Computed values

Q: What does DFT-r2SCAN give for CaCO3 (calcium carbonate) in P21?
A: The hole mass (at 6° from [10−1]) is 2.2 m_e, the hole mass (along b) is 3.5 m_e and the hole mass (at 21° from [101]) is 23 m_e.

Task: estimate the DFT-r2SCAN result for Sn3Y2Sb in I41/amd.
Answer: volume 26.7 Å³/atom

Q: What does DFT-r2SCAN give for Ti4InC2Te in P-6m2?
A: The plasma frequency is 2.92 eV, the rms Fermi velocity is 4.22 ×10⁵ m/s, the resistivity times mean free path is 24.9 ×10⁻¹⁶ Ω m², the lowest plasma frequency is 1.70 eV, the highest plasma frequency is 3.37 eV and the resistivity times mean free path along best axis is 18.5 ×10⁻¹⁶ Ω m².

Task: estimate the DFT-HSE06 result for K3AcPu2S6 in C2/m.
Answer: calculated band gap 2.25 eV

Task: estimate the DFT-r2SCAN result for VCu4ZnAl2 in P4/mmm.
Answer: formation energy -0.15 eV/atom

Q: What does r2SCAN shifted to the HSE06 gap give for Li4P2O8·4H2O in P21/c?
A: The refractive index at 589 nm (along b) is 1.49, the refractive index at 589 nm (at 8° from c) is 1.49 and the refractive index at 589 nm (nearly perpendicular to the bc plane) is 1.54.

Q: What does DFT-r2SCAN give for GaCuPdMg in F-43m?
A: The interband ε2 (0.5 eV) is 37, the interband ε2 (0.75 eV) is 8.1, the interband ε2 (1 eV) is 3.1, the interband ε2 (1.25 eV) is 1.7, the interband ε2 (1.5 eV) is 1.1 and the interband ε2 (2 eV) is 0.50.

Task: estimate the DFT-r2SCAN result for USc3Li4S8 in R-3m.
Answer: formation energy -1.93 eV/atom

Q: What does DFT-r2SCAN give for Ag4K2S3 in C2/m?
A: The electron density of states mass is 0.32 m_e, the effective density of conduction states at 300 K is 4.6e+18 per cm³, the distance to the next conduction band is 1.05 eV, the hole mass is 0.46 m_e, the hole density of states mass is 0.91 m_e and the effective density of valence states at 300 K is 2.2e+19 per cm³.

Q: What does r2SCAN+SOC give for CuPt9Mo2 in P4/mmm?
A: The magnetic anisotropy constant is -0.68 MJ/m³ and the magnetic anisotropy energy is -0.38 meV per magnetic atom.

Q: What does DFT-r2SCAN give for SrAg2SiF8 in P2/m?
A: The elastic constant (C11) is 76.7 GPa, the elastic constant (C12) is 40.9 GPa, the elastic constant (C13) is 29.0 GPa, the elastic constant (C22) is 116 GPa, the elastic constant (C23) is 42.9 GPa and the elastic constant (C33) is 76.2 GPa.

Task: estimate the DFT-r2SCAN result for PdZrMg2 in Cmcm.
Answer: permittivity at 633 nm (ε1) -9.5 and permittivity at 633 nm (ε2) 19

Q: What does DFT-r2SCAN give for YGeS in P4/nmm?
A: The reflectance (450 nm) is 31 %, the reflectance (550 nm) is 50 %, the reflectance (633 nm) is 58 % and the reflectance (650 nm) is 58 %.

Q: What does DFT-r2SCAN give for Al8ZnNi6 in R-3?
A: The colour CIELAB (L*) is 74, the colour CIELAB (a*) is -3, the colour CIELAB (b*) is 9 and the colour CIELAB (C*) is 10.

Task: estimate the DFT-r2SCAN result for TiZrSbP in P-6m2.
Answer: wavelength (dip in reflectance) 500 nm and reflectance (dip in reflectance) 45 %

Task: estimate the DFT-r2SCAN result for Zr6NiSn2 in P-62m.
Answer: plasma frequency 3.67 eV, rms Fermi velocity 3.74 ×10⁵ m/s, resistivity times mean free path 13.9 ×10⁻¹⁶ Ω m², lowest plasma frequency 2.10 eV, highest plasma frequency 5.62 eV and resistivity times mean free path along best axis 6.09 ×10⁻¹⁶ Ω m²